| compound | symmetry | case | method | remark | result |
|---|---|---|---|---|---|
| Al₇BN₈ | Cm, monoclinic | Nb_Al, ordered compound, not a random alloy, Wyckoff site 4b, 4 × N at d_avg = 1.90 Å | DD-RSH-CAM | less sure for a partly filled d or f shell | transition level above valence band (+2/+1) 3.43 eV; transition level below conduction band (+2/+1) 2.47 eV; transition level above valence band (+1/0) 3.93 eV; transition level below conduction band (+1/0) 1.97 eV; transition level above valence band (0/-1) 4.82 eV; transition level below conduction band (0/-1) 1.08 eV |
| Al₄Sb₃As | P4̄3m, cubic | Li_Al, chemically ordered alloy | G₀W₀@r²SCAN + r²SCAN+rVV10 relaxation energies | not converged with the cell's size; spin-orbit coupling matters here, and is left out; not checked against measurements | transition level above valence band (0/-1) 0.22 eV |
| Mo interstitial in a-GeS₂ | - | energetically preferred site of each cell, arithmetic mean over cells | r²SCAN+rVV10 on r²SCAN geometries | not checked against measurements; a learned potential made the glass; the guest binds to a flaw of the glass in some cells; inside a band | transition level above valence band (+4/+3) -0.85 eV; transition level above valence band (+3/+1) -0.22 eV |
| hexagonal La2O3 | P-3m1 | Al on La's site next to N on O's site, in its lowest form at each charge | HSE06 | its two charges lie on unlike sites or axes; not checked against measurements | transition level above valence band (+4/+2) 1.89 eV |
| β-Si3N4 | P63/m | Al on Si's site next to a vacancy of N, on the N site with 3 Si neighbours at a mean 1.73 Å, net spin 0 μB at charge +2 and 1 μB at charge +1 | HISS | one charge is never the lowest (negative U); this method missed its lab check | transition level above valence band (+2/+1) 2.00 eV; transition level below conduction band (+2/+1) 4.63 eV |
| ZrHfO₄ | Pc, monoclinic | Sb_Hf, net magnetization 1 μB (q = -2), 0 μB (q = -3), metastable geometry for q = -2 | r2SCAN | one charge is never the lowest (negative U); the same atoms are lower as another defect; this method missed its lab check | transition level above valence band (-2/-3) 3.69 eV; transition level below conduction band (-2/-3) 0.78 eV |
| orthorhombic Sb₂Se₃ | Pnma, orthorhombic | Cd_Sb, Wyckoff position 4c, coordinated by 6 Se at an average distance of 2.95 Å | r²SCAN+rVV10 with HSE06 band edges | this method missed its lab check | transition level above valence band (+1/-1) 0.31 eV; transition level below conduction band (+1/-1) 1.10 eV |
| monoclinic HfO2 | P21/c | interstitial Fe, in its lowest form at each charge | r2SCAN | not checked against measurements | transition level above valence band (+2/+1) 2.55 eV; pressure coefficient of the transition level's height above the valence band (+2/+1) 4 meV/GPa; pressure coefficient of the transition level's depth below the conduction band (+2/+1) 1 meV/GPa |